| Formula | Case | Method | Remark | Fermi contact term for ⁶⁹Ga [MHz] | ⁶⁹Ga anisotropic hyperfine parameter b (A∥ = a + 2b) [MHz] |
|---|---|---|---|---|---|
| GaN | (As_N–As_N) defect complex, charge +1, spin 1/2, about Cs symmetry, nucleus: Ga with 4 N at 1.93 to 1.95 Å, 5.05 Å from the atom with the most spin, mean of 2 alike | PBEsol on HSE06 geometries | the isotropic part lacks core polarization | 19.6 | 3.28 |